| Crystal | Space group | System | Method | Theoretical minimum direct band gap [eV] |
|---|---|---|---|---|
| YIn5N6 | P2/m, #10 | lattice parameters set to YSc5N6 values | HSE06 hybrid DFT | 1.796 |